Calculated properties

Within r2SCAN+U, rhombohedral Rb2Nb6VCl18 (space group R-3, No. 148) is found to have an average vibrational frequency of the rubidium atoms of 60 1/cm, an average vibrational frequency of the niobium atoms of 212 1/cm, an average vibrational frequency of the vanadium atoms of 172 1/cm and an average vibrational frequency of the chlorine atoms of 199 1/cm.

monoclinic GeSiSe3 (space group C2/m, No. 12) (600 K) was studied in r2SCAN+rVV10, where its κ_L,a equals 1.6 W m⁻¹ K⁻¹, its b-direction phonon thermal conductivity k_ph equals 4.6 W m⁻¹ K⁻¹ and its κ_L,c equals 0.42 W m⁻¹ K⁻¹.

Within r2SCAN, orthorhombic InTe2O5F (space group C2221, No. 20) is found to have a hull distance of 0.0 meV/atom, a cohesion energy of 3.94 eV per atom, a density ρ of 5.86 g cm⁻³ and a spin-orbit-corrected formation energy per atom of -1.485 eV per atom.

monoclinic InGaSnO5 (space group P2/m, No. 10) was studied in HSE06, where its optical permittivity ε_opt equals 3.60, its refraction index equals 1.90, its refractive index anisotropy (Δn) equals 0.093, its optical reflectivity at photon energies below E_g equals 0.096 and its electronic polarizability α_e equals 11.4 Å³ per formula unit.

The Ti 2p XPS peak of triclinic HfTiO4 (space group P-1, No. 2) (reference: titanium, in space group 194) was studied in r2SCAN, where its core-level-to-VBM binding energy difference equals 455.22 eV, its BE shift equals 1.42 eV, its initial-state term of the binding energy shift ΔE_B equals -0.45 eV and its final-state contribution to the core-level shift equals 1.87 eV.

Within r2SCAN + SOC, mobile electrons in monoclinic YO(OH) (space group P21/m, No. 11) is found to have a 300 K Seebeck coefficient when doped to 1e+18 carriers per cubic centimeter of -408 μV K⁻¹, a 300 K Seebeck coefficient when doped to 1e+19 carriers per cubic centimeter of -217 μV K⁻¹, a 300 K Seebeck coefficient when doped to 1e+20 carriers per cubic centimeter of -69 μV K⁻¹ and a 300 K Seebeck coefficient when doped to 1e+21 carriers per cubic centimeter of -51 μV K⁻¹.

monoclinic Ca2N2S (space group C2/c, No. 15) was studied in r2SCAN (remark: may be too low, without LO-TO splitting), where its maximum phonon frequency equals 1545 1/cm.

monoclinic TaVO4 (space group P21/c, No. 14) (600 K) was studied in r2SCAN+U, where its κ_L,a equals 4.4 W m⁻¹ K⁻¹, its b-direction phonon thermal conductivity k_ph equals 5.1 W m⁻¹ K⁻¹ and its κ_L,c equals 6.8 W m⁻¹ K⁻¹.

Within r2SCAN+U and HSE06, trirutile CoSb2O6 is found to have a strongest IR peak position of 654 1/cm, a maximum IR mode intensity of 1927 km/mol, a total infrared absorption intensity of 6373 km/mol and a largest ω_LO among the polar modes of 789 1/cm.

tetragonal Ca2GeB2O7 (space group P-421m, No. 113) was studied in r2SCAN, where its mean on-site interatomic force constant (IFC) for Ca equals 147 N/m, its mean on-site interatomic force constant (IFC) for Ge equals 605 N/m, its mean on-site interatomic force constant (IFC) for B equals 453 N/m and its mean on-site interatomic force constant (IFC) for O equals 316 N/m.

Within r2SCAN + SOC, holes in the valence band of triclinic TlC4O2F2 (space group P-1, No. 2) is found to have a 300 K Seebeck coefficient when doped to 1e+18 carriers per cubic centimeter of 694 μV K⁻¹, a 300 K Seebeck coefficient when doped to 1e+19 carriers per cubic centimeter of 496 μV K⁻¹, a 300 K Seebeck coefficient when doped to 1e+20 carriers per cubic centimeter of 302 μV K⁻¹ and a 300 K Seebeck coefficient when doped to 1e+21 carriers per cubic centimeter of 132 μV K⁻¹.

Within r2SCAN+rVV10, rhombohedral Ga4AlSb5 (space group R3m, No. 160) is found to have an average vibrational frequency of the gallium atoms of 165 1/cm, an average vibrational frequency of the aluminum atoms of 286 1/cm and an average vibrational frequency of the antimony atoms of 128 1/cm.

Within r2SCAN, reznitskyite (CaMgVO4F) is found to have a V a-axis RMS displacement at 298 K of 0.068 angstrom, a root mean square displacement (RMSD) of V along the crystallographic b axis at 298 K of 0.068 angstrom, a 298 K rms displacement ⟨u_c²⟩^(1/2) of vanadium atoms of 0.078 angstrom, an O a-axis RMS displacement at 298 K of 0.092 angstrom, a root mean square displacement (RMSD) of O along the crystallographic b axis at 298 K of 0.095 angstrom and a 298 K rms displacement ⟨u_c²⟩^(1/2) of oxygen atoms of 0.112 angstrom.

Within r2SCAN, tetragonal Na3PS4 (space group P-421c) (remark: signs depend on the cell's orientation) is found to have a SHG coefficient d14 of -9.16 pm/V.

CaCo(CO3)2 (space group R-3) was studied in r2SCAN+U and HSE06, where its optical permittivity ε_opt equals 2.87, its ε_0 − ε_∞ equals 5.05, its refraction index equals 1.69, its refractive index anisotropy (Δn) equals 0.202, its optical reflectivity at photon energies below E_g equals 0.066 and its electronic polarizability α_e equals 9.83 Å³ per formula unit.

Electrons in B2CS (space group I-42d) was studied in r2SCAN + SOC, where its 900 K Seebeck coefficient when doped to 1e+18 carriers per cubic centimeter equals -623 μV K⁻¹, its 900 K Seebeck coefficient when doped to 1e+19 carriers per cubic centimeter equals -426 μV K⁻¹, its 900 K Seebeck coefficient when doped to 1e+20 carriers per cubic centimeter equals -234 μV K⁻¹ and its 900 K Seebeck coefficient when doped to 1e+21 carriers per cubic centimeter equals -80 μV K⁻¹.

tetragonal Bi2RuO6 (space group P42/mnm, No. 136) was studied in r2SCAN, where its average volume per atom equals 13.8 Å³ per atom.

tetragonal CuAl3P2Se2 (space group P-4m2, No. 115) (300 K) was studied in r2SCAN, where its κ_L,a equals 12 W m⁻¹ K⁻¹, its b-direction phonon thermal conductivity k_ph equals 12 W m⁻¹ K⁻¹ and its κ_L,c equals 4.8 W m⁻¹ K⁻¹.

Within r2SCAN and HSE06, Eu3(BO3)2 (space group C2/c) is found to have a largest ω_LO among the polar modes of 1334 1/cm.

monoclinic NaCuO2 (space group C2/m, No. 12) (300 K) was studied in r2SCAN, where its κ_L,a equals 6.2 W m⁻¹ K⁻¹, its b-direction phonon thermal conductivity k_ph equals 41 W m⁻¹ K⁻¹ and its κ_L,c equals 7.3 W m⁻¹ K⁻¹.

Electrons in InAl3N4 (space group Cm) was studied in r2SCAN + SOC, where its peak thermoelectric power factor per relaxation time at 300 K equals 2.1 ×10¹⁰ W/(m K² s), its peak thermoelectric power factor per relaxation time at 600 K equals 5.7 ×10¹⁰ W/(m K² s) and its peak thermoelectric power factor per relaxation time at 900 K equals 10 ×10¹⁰ W/(m K² s).

Within r2SCAN + SOC, mobile electrons in orthorhombic AgAlTeSe (space group I212121, No. 24) is found to have a 600 K Seebeck coefficient when doped to 1e+18 carriers per cubic centimeter of -359 μV K⁻¹, a 600 K Seebeck coefficient when doped to 1e+19 carriers per cubic centimeter of -176 μV K⁻¹ and a 600 K Seebeck coefficient when doped to 1e+20 carriers per cubic centimeter of -57 μV K⁻¹.

Within r2SCAN, monoclinic TiV2Se4 (space group C2/m, No. 12) is found to have a root-mean-square displacement of Ti along one axis at 298 K of 0.084 angstrom, a root-mean-square displacement of V along one axis at 298 K of 0.085 angstrom and a root-mean-square displacement of Se along one axis at 298 K of 0.081 angstrom.

orthorhombic Nd2SiO4Se (space group Pbcm, No. 57) was studied in r2SCAN, where its largest ω_LO among the polar modes equals 978 1/cm.

Within r2SCAN + SOC, mobile electrons in trigonal MgCdTe2 (space group P3m1, No. 156) is found to have a 600 K Seebeck coefficient when doped to 1e+18 carriers per cubic centimeter of -342 μV K⁻¹, a 600 K Seebeck coefficient when doped to 1e+19 carriers per cubic centimeter of -161 μV K⁻¹ and a 600 K Seebeck coefficient when doped to 1e+20 carriers per cubic centimeter of -51 μV K⁻¹.

SiSe2 (space group I-42d) was studied in r2SCAN+rVV10 and r2SCAN, where its strongest IR peak position equals 391 1/cm, its maximum IR mode intensity equals 608 km/mol, its total infrared absorption intensity equals 1075 km/mol and its largest ω_LO among the polar modes equals 467 1/cm.

Within r2SCAN, cubic Pd7Cu (space group Fm-3m, No. 225) is found to have a root-mean-square displacement of Pd along one axis at 0 K of 0.036 angstrom and a root-mean-square displacement of Cu along one axis at 0 K of 0.046 angstrom.

Within r2SCAN, orthorhombic YWN3 (space group Ama2, No. 40) is found to have a N a-axis RMS displacement at 298 K of 0.072 angstrom, a root mean square displacement (RMSD) of N along the crystallographic b axis at 298 K of 0.093 angstrom and a 298 K rms displacement ⟨u_c²⟩^(1/2) of nitrogen atoms of 0.088 angstrom.

MgMn3O7 (space group R-3) (at 300 K) was studied in r2SCAN+U, where its a-axis lattice thermal conductivity of a single 100 nm grain equals 21 W m⁻¹ K⁻¹, its κ_L ∥ b (within one 100 nm grain) equals 21 W m⁻¹ K⁻¹ and its lattice thermal conductivity along the c axis within a single 100 nm grain equals 4.2 W m⁻¹ K⁻¹.

Within r2SCAN, monoclinic Sr5Cr2N6 (space group C2/c, No. 15) is found to have a vibrational free energy F_vib at T = 50 K of 55 meV/atom, a vibrational free energy F_vib at T = 100 K of 52 meV/atom, a vibrational free energy F_vib at T = 200 K of 39 meV/atom, a vibrational free energy F_vib at T = 298 K of 17 meV/atom, a vibrational free energy F_vib at T = 600 K of -87 meV/atom and a vibrational free energy F_vib at T = 1000 K of -282 meV/atom.

Within r2SCAN, trigonal Rb3NaW2O8 (space group P-3m1, No. 164) is found to have an average volume per atom of 18.5 Å³ per atom.

orthorhombic Rb2CuBr2Cl2 (space group Cmce, No. 64) was studied in r2SCAN+rVV10, where its mean on-site interatomic force constant (IFC) for Rb equals 30 N/m, its mean on-site interatomic force constant (IFC) for Cu equals 103 N/m, its mean on-site interatomic force constant (IFC) for Br equals 43 N/m and its mean on-site interatomic force constant (IFC) for Cl equals 67 N/m.